{"formula": "Ge", "sg": "Ia-3", "xc": "GGA-PBEsol", "remark": "doubtful: it includes the strain energy of another functional's geometry", "E − E_lonsdaleite [meV atom⁻¹]": 95.05}